[DFT (r2SCAN)] NiAl (space group Pm-3m), F-O pair (both atoms off-center substitutionals on Ni sites), CsCl type structure, 108-site supercell, 2.40 Å apart, on lattice sites 2.86 Å apart, sharing no host neighbours, F beside 2 Al, O beside 4 Al: closest O-Al contact = 1.92 Å, distance of the oxygen atom from its nominal lattice position = 1.33 Å